First-principles data

Within MACE-MPA-0 (machine-learned potential), PbFCl (P4/nmm, #129) (fixed BaFCl cell) (remark: without LO-TO splitting) is found to have a highest phonon wavenumber at q = 0 (without LO–TO splitting) of 274 cm-1.
Within GFN1-xTB (tight binding), ordered In0.5Ga0.5N (P3m1, #156) (uniaxial strain ∥ [11-20]: -1.5%) (remark: without LO-TO splitting) is found to have a highest phonon wavenumber at q = 0 (without LO–TO splitting) of 468 cm-1.
Within DFT (PBEsol), Ag2ZnSnS4 (Pmn21, #31) (remark: without LO-TO splitting) is found to have a highest phonon wavenumber at q = 0 (without LO–TO splitting) of 344 cm-1.
Co4GePt (P-6m2) was studied in MACE-MPA-0 (machine-learned potential) (remark: without LO-TO splitting), where its highest phonon wavenumber at q = 0 (without LO–TO splitting) equals 259 cm-1.